La1 Mg1 O4 Y1 (P4/nmm, tetragonal) / r2SCAN meta-GGA / volume: 15.9 Å³ per atom
Ga2 Si2 Sr1 (Pnma, orthorhombic), NM calculation / r2SCAN meta-GGA / volume: 21.8 Å³ per atom
C3 Nb3 Sb1 (I4/mmm, tetragonal) / r2SCAN meta-GGA / volume: 14.1 Å³ per atom
Ba1 Ga3 O5 Sb1 (Cm, monoclinic) / r2SCAN meta-GGA / volume: 18.3 Å³ per atom